DFT results

CaAl2Si2-type BaMg2As2, (11-20) surface, 13.4 Å film / r²SCAN / ionization energy 4.18 eV
Sn2As2Te5 (P-3m1) / r2SCAN+rVV10 / theoretical occupied-unoccupied gap 0.164 eV
Ag6ZrSnSe8 (Amm2) / HSE / near-Fermi-level density of states (DOS, window half-width ≈ 0.4 eV) 0.550 states/eV per atom / energy relative to the composition-weighted average of Ag3SnSe4 and Ag3ZrSe4 in their I-42m forms 5.386 meV/atom
Mg2C (Fm-3m), (110) surface, 15.3 Å film / r²SCAN / ionization energy 4.08 eV
MgZn2WN4 (I-42m) / r²SCAN / E_form -0.63 eV per atom
HfV2Mo3Si3 (Amm2) / BEEF-vdW / volume 15.0 Å3/atom
WOF3 (Cmcm) / r2SCAN+rVV10 / a 8.129 angstrom / length of lattice vector b 5.513 angstrom / lattice constant c 5.497 angstrom / crystallographic density Dx 6.925 g/cm³ / average nearest-neighbor distance ⟨dNN⟩ 1.892 angstrom / mean interlayer distance 4.064 angstrom
Na4CdAs2 (R-3m), (11-20) surface, 5.1 Å film / HISS / CBM depth below vacuum 2.23 eV
Zr4CoNi3Bi4 (P-43m) / r²SCAN / E_form -0.39 eV per atom
ordered Ge0.75Si0.25 (Pmc2_1), (010) surface, 13.7 Å film, hydrogen-capped / HSE12 / ionization energy 4.72 eV
Sr3Cu2Sn4 (C2/m) / GGA-PBEsol / E_form -0.50 eV per atom
ordered Mg0.6Zn0.4S0.2Se0.8 (C2) / AK13 / hole effective mass (harmonic mean over directions) 0.707 m_0
La3YCo2In2 (Cm) / r²SCAN / near-Fermi-level density of states (DOS, window half-width ≈ 0.4 eV) 0.667 states/eV per atom / energy relative to the composition-weighted average of La2CoIn and Y2CoIn in their Cmcm forms -5.408 meV/atom
ScGe2TaO8 (I-4), W dopant on a Ta site (W_Ta), 1 in 4 / PBEsol0 / theoretical largest eigenvalue gap in the neighborhood of the Fermi level 3.450 eV / theoretical occupied-unoccupied gap 3.450 eV / total spin moment per cell 1 μ_B / largest atomic spin magnetic moment 0.595 μ_B
Ca2LaAl9 (C2/m) / GGA-PBEsol / near-Fermi-level density of states (DOS, window half-width ≈ 0.4 eV) 0.448 states/eV per atom
Sc4In2O (I4/mmm), (001) surface, 22.6 Å film / v2-sregTM / near-Fermi-level density of states (DOS, window half-width ≈ 0.2 eV) 0.530 states/eV per atom